- Bi1 Cu2 La1 O2 S2 (space group P4mm): DFT-r2SCAN energy above the ground-state hull 2 meV per atom, cohesive energy of the solid 4.71 eV atom⁻¹, ρ 7.18 g/cc, SOC-corrected formation energy -1.457 eV atom⁻¹
- Cs4 H10 Mg3 (space group Cmce): DFT-r2SCAN energy above the ground-state hull 0.0 meV per atom, cohesive energy of the solid 2.18 eV atom⁻¹, ρ 3.24 g/cc